DFT results

With HSE06 hybrid DFT, we obtain for interstitial H in a heterostructure of monoclinic HfO2(001) between Ti3AlC(001) electrodes (5.4 Å from the electrode's outer plane at interface 1, in the monoclinic HfO2, 7.5×10¹³ per cm²) (remark: one site in one model; run without spin; only one void was searched; not checked against measurements) a defect formation energy for electrons exchanged with the electrode Fermi level, with respect to H2 molecules of -0.08 eV.
Calculations on an O atom (bonded to 1 In, 1 Ga and 2 Zn at 1.89 to 2.35 Å) in a-InGaZnO4 (cooling rate 270 K/ps) (defect-free, quenched sample 2) with r2SCAN meta-GGA (remark: such values missed their lab check; a learned potential made the glass) yield a ¹⁷O NMR quadrupolar coupling parameter C_Q of 3.57 MHz and an EFG asymmetry parameter η of 0.70.
With scalar-relativistic PBE0, we obtain for an isolated pair of neutral Kr and Cs atoms (lowest electronic state found, relative to the separate atoms) (remark: not checked against measurements) an interaction energy at a separation of 0.3 Å of 11423.4 eV, an interaction energy at a separation of 0.35 Å of 7799.1 eV, an interaction energy at a separation of 0.4 Å of 5361.0 eV, an interaction energy at a separation of 0.45 Å of 3810.0 eV, an interaction energy at a separation of 0.5 Å of 2810.7 eV and an interaction energy at a separation of 0.6 Å of 1641.1 eV.
With HSE06 hybrid DFT, we obtain for V_O containing one H in amorphous In_4Ga_1Zn_1O_x (mean over 3 sites with 3 In + 1 Zn around the site, Fermi level at the conduction band minimum, against ½O2 and ½H2) (remark: a learned potential made the glass; not checked against measurements; some of its traps are shallow in r2SCAN, and may ionise in a larger cell) a formation energy of the defect in the -1 charge state of 5.16 eV.
With HSE06-D3(BJ)//r2SCAN+rVV10, we obtain for the reaction Al* + F* + iPrOH(g) → Al(OiPr)* + HF(g) at a top Al atom (originally bonded to 3 O and 3 F) on fluorinated α-Al2O3(0001), with 15.3 F per nm² (1.37 nm² cell) (remark: not checked against measurements) a ΔE of ligand uptake of 0.15 eV.
With PBEsol (partly with r2SCAN force constants) + T-matrix and Boltzmann transport, we obtain for interstitial C in diamond-cubic Ge in Fd-3m (charge +1, 1 unpaired electron, no free-carrier scattering, 1e20 defects/cm³) (remark: the same calculation in r2SCAN missed its lab check on dopants that give free carriers; leaves out scattering by the defect's spin or reorientation; rough, as its electronic state depends on the k-points; the host's gap nearly or wholly closes in this functional; the force constants are rough; sensitive to a small gap between the defect's levels) an average inverse relaxation time for phonon-defect scattering at 0.5 THz of 0.17 ns⁻¹, an average inverse relaxation time for phonon-defect scattering at 1 THz of 4.6 ns⁻¹, an average inverse relaxation time for phonon-defect scattering at 1.5 THz of 120 ns⁻¹, an average inverse relaxation time for phonon-defect scattering at 2 THz of 71 ns⁻¹, an average inverse relaxation time for phonon-defect scattering at 3 THz of 50 ns⁻¹ and an average inverse relaxation time for phonon-defect scattering at 4 THz of 8.5 ns⁻¹.
Calculations on the reaction O-H* + RuCpEt(CO)2 → O-RuEt(CO)2* + CpH (RuCpEt(CO)2 = dicarbonyl(cyclopentadienyl)(ethyl)ruthenium) on a-HfO2 with an OH site density of 6.7 sites/nm² (1.19 nm² cell, gas at 10 Pa) with transition-state theory on ωB97M-V//r2SCAN+rVV10 (remark: not checked against measurements; one patch of a glass that a learned potential made) yield an Ea,des of the gaseous product at 250 °C (Arrhenius) of 0.72 eV and a log10 k_des (k_des in s⁻¹) for the gaseous product at 250 °C of 10.5.
With HSE06 on r2SCAN geometries, we obtain for an O atom (bonded to 2 In, 1 Ga and 1 Zn; 3.25 Å from the defect) at interstitial H (charge -1; as a hydroxyl; nearest metals Ga at 2.5 Å, Ga at 2.6 Å, Ga at 2.6 Å, In at 2.7 Å and Ga at 3.4 Å) in a-InGaZnO (In:Ga:Zn = 1:2:1) (remark: such values missed their lab check; a learned potential made the glass; metals trap two of the electrons, and in HSE06 such forms are almost never as stable as charge +1; includes a lasting rearrangement of the glass) a ¹⁷O NMR quadrupolar coupling parameter C_Q of -2.11 MHz.
Calculations on an ordered monolayer of the thiol C6H5F9S (R-SH → RS* + ½ H2, R = 1H,1H,2H,2H-perfluorohexyl) on pristine (110) facet of Mo (2.38 molecules per nm², 1 per cell) with BEEF-vdW on rev-vdW-DF2 geometries (remark: this kind of calculation missed its lab check; such changes were mostly too negative) yield a coating-induced work function change of -0.66 eV.
Calculations on the removal of one surface atom as SiF2(g) on Si(100)(2×1)-Cl (one Cl atop each dimer atom) with 5.1 F per nm² substituted for Cl (1.18 nm² cell) with RPBE//r2SCAN+rVV10 (remark: not checked against measurements; an upper bound) yield a minimum removal energy over the sites sampled, any ligands coming from the surface of 3.75 eV.
Calculations on the 13 non-hydroxyl O atoms (those within 4 Å of the defect) at interstitial H (charge +1; as a hydroxyl; nearest metals Ga at 2.4 Å, Zn at 2.5 Å, Zn at 2.6 Å, Ga at 2.8 Å and Zn at 3.1 Å) in amorphous Ga-Zn oxide (Ga:Zn = 1:2) with r2SCAN meta-GGA (remark: not checked against measurements; a learned potential made the glass; without the cell's charged background, about 0.2 eV higher per unit of positive charge) yield an initial-state ⟨EB(defect) − EB(no defect)⟩ for the O 1s level of the same atoms of 0.14 eV.
Calculations on a Ga atom (bonded to 4 O and 1 H; to 4 O without the defect; 2.19 Å from the defect) at interstitial H (charge -1; as H on metal; nearest metals Ga at 1.6 Å, Ga at 2.2 Å, Ga at 3.2 Å, Ga at 3.3 Å and In at 3.4 Å) in amorphous In-Ga-Zn oxide (In:Ga:Zn = 1:4:1) with LAK on r2SCAN geometries (remark: such values missed their lab check; a learned potential made the glass; usually not the lowest form at this charge; includes a lasting rearrangement of the glass) yield a gallium-71 quadrupolar coupling C_Q of -21.6 MHz.